Simulation summary

CaPd2AsP3 [Imm2, #44], +2.4% biaxial strain in the (001) plane, other dimensions held by DFT-PBEsol (remark: without LO-TO splitting) -> highest Γ-point phonon frequency 470 cm-1
Rb2KTeH [P4/mmm, #123], +2% uniaxial strain along [100] by SG4 -> average volume per atom 33 Å³/atom
Y3LuGa3B [Cm, #8] by SG4 (remark: doubtful: the cell and its end members may not have kept one structure) -> mixing enthalpy with respect to Cm Y3LuB4 and Cm Y3LuGa4 131.4 meV per atom
YHgNS [R-3m, #166] by r2SCAN+D3(BJ) (remark: doubtful: two programs disagree under rVV10) -> mean bond length between the Hg site and its 4 nearest neighbours 2.524 angstrom
Pt4AlGa3Ge4 [P-43m, #215], +1% uniaxial strain along [001] by CHGNet 0.3.0 (machine-learned potential) (remark: without LO-TO splitting) -> highest Γ-point phonon frequency 179 cm-1
NbCd3 [Pm-3m, #221] by RPA@r2SCAN -> formation energy 0.1 eV atom⁻¹
aluminum niobate [P21212, #18] by DFT-PBEsol -> incompressibility 211 GPa
CsNaCl2 [P4/nmm, #129] by WC -> calculated lowest direct bandgap 4.770 eV
LaTi2Ga2 [I4/mmm, #139] by DFT (LDA) -> net magnetic moment μ 0.0 μ_B/atom
AgAuS2 [C2/m, #12], +2% uniaxial strain along [100], other dimensions held by HSE06+D3(BJ) -> frequency of the lowest Γ-point optical mode (negative values denote imaginary frequencies) 37.62 cm-1
Hf2RhPt3 [P4mm, #99] by DFT-r2SCAN -> average volume per atom 17 Å³/atom
ZnY3N [Pmmm, #47], on the lattice of MgY3N by DFT-r2SCAN -> density of states N(E) averaged over approximately EF ± 0.2 eV 0.657 states/eV per atom, unscreened plasma energy averaged over polarisation directions 2.892 eV, bulk resistivity × MFP, directional mean 23.18 10⁻¹⁶ Ω m²
AgAl2O3Br [Cm, #8] by DFT-HSE06 -> calculated lowest direct bandgap 1.955 eV, Voigt–Reuss–Hill shear modulus 21.88 GPa, aggregate Young's modulus Y (VRH) 58.90 GPa, Voigt-Reuss-Hill Poisson ratio ν_VRH 0.346, vL (polycrystal) 4.559 km/s, transverse elastic wave velocity in the polycrystal 2.211 km/s
Zr3Ga [P63/mmc, #194] by MS1 -> average volume per atom 21 Å³/atom
In3Ga3S3Te2Se [P31m] by DFT (LDA) -> frequency of the lowest Γ-point optical mode (negative values denote imaginary frequencies) 46.07 cm-1
ScTi2PdN [I4/mcm] by DFT-HSE06 (remark: doubtful: it includes the strain energy of another functional's geometry) -> formation energy -1.2 eV atom⁻¹